DFT results

Pd₃Pb₂S₂ (space group R3̄m) by DFT-r2SCAN => ρ × λ (worst axis) 69.6 ×10⁻¹⁶ Ω m²
IrV₂Te₆ (space group C2/m) by DFT-r2SCAN => ρ × λ (worst axis) 458 ×10⁻¹⁶ Ω m²